We ran DFT-LDA on tetragonal Zr₃C₂N (I4/mmm, No. 139) and found that its DOS near E_F (about ±0.2 eV) is 0.227 states/eV per atom.

We ran r²SCAN+SOC on LaHg3Al (I4mm) (-1% biaxial strain in the (001) plane) and found that its DOS near E_F (about ±0.2 eV) is 0.407 states/eV per atom, its E_strain is 1.439 meV per atom and its avg. in-plane stress (+ = tension) is -0.918 GPa.